Within hybrid DFT (HSE06), Ga<sub>6</sub>InP<sub>7</sub> [R3m, no. 160] (+2% (0001) biaxial strain) is found to have a calculated minimum direct band gap of 1.799 eV, an energy difference ΔE with respect to the unstrained lattice of 9.710 meV per atom and an average in-plane stress (tensile positive) of 3.563 GPa.

Within hybrid DFT (HSE06), sodium metastannate [C2/c, no. 15] is found to have a calculated minimum direct band gap of 3.679 eV.

ZrSeH<sub>2</sub> [R3m, no. 160] (constrained to the ZrSH<sub>2</sub> lattice) was studied in HSEsol, where its calculated minimum direct band gap equals 0.887 eV.

ScGaAl2N4 [Pmm2] (+1.5% biaxial strain in the (001) plane) was studied in hybrid DFT (HSE06), where its calculated minimum direct band gap equals 3.861 eV.

Al<sub>4</sub>NPAs<sub>2</sub> [Pm, no. 6] (constrained to the Ga<sub>4</sub>NPAs<sub>2</sub> lattice) was studied in HSE12, where its calculated minimum direct band gap equals 0.670 eV.

InGa2Al3P6 [P3m1] was studied in vdW-DF3-opt2, where its calculated minimum direct band gap equals 1.005 eV.

Within DFT-LDA, rhombohedral tungsten disulphide ((0001) biaxial strain, ε<sub>∥</sub> = +2.4%, ε<sub>⊥</sub> = 0) is found to have a calculated minimum direct band gap of 1.549 eV. In the lab, unstrained WS2 (3R, R3m) shows a smallest direct gap of 2.06 eV (77 K, A exciton transition energy, exciton binding not added).

Within r2SCAN+D4, BiSbTe<sub>3</sub> [P2/m, no. 10] (under 1 GPa) is found to have a calculated minimum direct band gap of 0.388 eV.